Crystal & Case & Functional & Remark & Trap level Et(+3/+1) above EV of monoclinic HfO₂ [eV] \\
\hline
V_O–H complex near the m-HfO₂(001)/a-SiO₂ interface & 5.9 Å into the monoclinic HfO2 from interface 1 & TASK & one site in one model; the passivant doesn't stay bonded at the defect; its depth differs with its charge; the same calculation in HSE06 missed its lab check & 1.70 \\